TiMo(1 0 0) surface [Cmmm], d_slab = 7.8 Å by DFT (PBEsol) -> work function 3.72 eV
W [Im-3m], (111) surface, 10.1 Å film by RPBE -> DOS near EF (about ±0.2 eV) 0.625 states/eV per atom